First-principles data

crystal; space group; method; modulus of rigidity (G) [GPa]; elastic modulus (E) [GPa]; lab value
tetragonal Tl4PbSe3; I4/mcm, No. 140; r2SCAN+rVV10; 18; 48; -
orthorhombic Sc6Ni2Ge; Immm, No. 71; r²SCAN; 36; 95; -
monoclinic LiSb3O8; P21/c, No. 14; r²SCAN; 90; 226; -
HgGa4Sb4Te; R3m; r²SCAN; 29; 73; -
tetragonal Y2NiAl4Ge2; I4/mmm, No. 139; r²SCAN; 67; 164; -
tetragonal Be2SnGeP4; I-4, No. 82; r2SCAN+rVV10; 62; 150; -
triclinic Li3V5O10; P-1, No. 2; r2SCAN+U; 69; 167; -
B1 ZrN; -; r2SCAN+rVV10; 161; 403; shear modulus 160 GPa, Young's modulus 510 GPa (fcc)